First-principles data

r2SCAN gives PbSi₅C₃Ge₃ in #156 a density of electronic states g(E) within roughly 0.4 eV on either side of the Fermi level of 0.185 states/eV per atom.
r2SCAN predicts that ordered Si₁.₅Ge₀.₅C in #21 (under 6 GPa pressure) has a density of electronic states g(E) within roughly 0.4 eV on either side of the Fermi level of 0.080 states/eV per atom.
HSE06 predicts that Zr₂FePd in #123 (parallel spins) has a density of electronic states g(E) within roughly 0.4 eV on either side of the Fermi level of 0.609 states/eV per atom, a spin polarisation in the vicinity of the Fermi level of -9.81 % and a largest single-site spin moment (m_max) of 2.303 μ_B.
r2SCAN+D3(BJ)-ATM predicts that Ca₂Sc₃O₆ in #12 has a density of electronic states g(E) within roughly 0.4 eV on either side of the Fermi level of 0.258 states/eV per atom.
r2SCAN predicts that MnGe in #191 (ISPIN = 1) has a density of electronic states g(E) within roughly 0.4 eV on either side of the Fermi level of 1.415 states/eV per atom and a ΔE vs. FM start of 680.1 meV per Mn atom.
BLYP predicts that TiMoGe in #62 (uniaxial strain ε = +2% along [010]) has a density of electronic states g(E) within roughly 0.4 eV on either side of the Fermi level of 0.562 states/eV per atom.
r2SCAN gives Pb3ZrTiRuO9 in Amm2 (+1.2% biaxial strain in the (100) plane) a density of electronic states g(E) within roughly 0.4 eV on either side of the Fermi level of 0.120 states/eV per atom, a spin polarisation in the vicinity of the Fermi level of -90.74 %, a largest single-site spin moment (m_max) of 1.216 μ_B, a strain energy E_s of 2.669 meV per atom and an average in-plane stress (tensile positive) of 2.598 GPa.
HSE06 predicts that MgScRhPt in #216 has a density of electronic states g(E) within roughly 0.4 eV on either side of the Fermi level of 0.418 states/eV per atom.
OFR2 predicts that MnPtTe in #160 has a density of electronic states g(E) within roughly 0.4 eV on either side of the Fermi level of 0.233 states/eV per atom and a largest single-site spin moment (m_max) of 4.155 μ_B.
LDA predicts that VSn₂S₄Se₂ in #8 (ISPIN = 1) has a density of electronic states g(E) within roughly 0.4 eV on either side of the Fermi level of 0.493 states/eV per atom.
mTASK predicts that Pb5S6 in C2/m has a density of electronic states g(E) within roughly 0.4 eV on either side of the Fermi level of 0.412 states/eV per atom.
r2SCAN gives Mg₃HfRh₈ in #156 a density of electronic states g(E) within roughly 0.4 eV on either side of the Fermi level of 0.674 states/eV per atom.
BEEF-vdW predicts that ordered Hf₀.₂₅Zr₀.₇₅TiGe in #38 has a density of electronic states g(E) within roughly 0.4 eV on either side of the Fermi level of 0.957 states/eV per atom.
r2SCAN gives Mo₄Au₃O₁₂ in #204 (+2% equibiaxial strain in (001)) a density of electronic states g(E) within roughly 0.4 eV on either side of the Fermi level of 0.289 states/eV per atom, a strain energy E_s of 12.54 meV per atom and an average in-plane stress (tensile positive) of 8.405 GPa.
r2SCAN gives Ti5Mo3C2N2 in C2 a density of electronic states g(E) within roughly 0.4 eV on either side of the Fermi level of 0.594 states/eV per atom.
r2SCAN+SOC gives Ca₂Ag₈BiSb in #115 (applied [100]–[001] shear of +6.75%) a density of electronic states g(E) within roughly 0.4 eV on either side of the Fermi level of 0.329 states/eV per atom.
PBEsol gives Ta10Nb3 in P-1 a density of electronic states g(E) within roughly 0.4 eV on either side of the Fermi level of 1.323 states/eV per atom.
HISS predicts that Y₉Al₃SO₂ in #164 (uniaxial strain ε = +1.5% along [0001]) has a density of electronic states g(E) within roughly 0.4 eV on either side of the Fermi level of 0.589 states/eV per atom.
MS-PBEl gives Sr₆TaO₈ in #225 (-2% equibiaxial strain in (001)) a density of electronic states g(E) within roughly 0.4 eV on either side of the Fermi level of 0.284 states/eV per atom, a strain energy E_s of 7.426 meV per atom and an average in-plane stress (tensile positive) of -3.196 GPa.
r2SCAN+rVV10+SOC gives Ti₆TaAl₅ in #65 a density of electronic states g(E) within roughly 0.4 eV on either side of the Fermi level of 0.772 states/eV per atom.
PBEsol gives PbSn2HgSe4 in P2/m a density of electronic states g(E) within roughly 0.4 eV on either side of the Fermi level of 0.303 states/eV per atom.
r2SCAN+rVV10 predicts that Y₃Pt₄As₄ in #71 has a density of electronic states g(E) within roughly 0.4 eV on either side of the Fermi level of 0.339 states/eV per atom.
BEEF-vdW predicts that SrPtGa in #198 has a density of electronic states g(E) within roughly 0.4 eV on either side of the Fermi level of 0.501 states/eV per atom.
r2SCAN gives Mg₃WPd₁₂ in #123 a density of electronic states g(E) within roughly 0.4 eV on either side of the Fermi level of 0.680 states/eV per atom.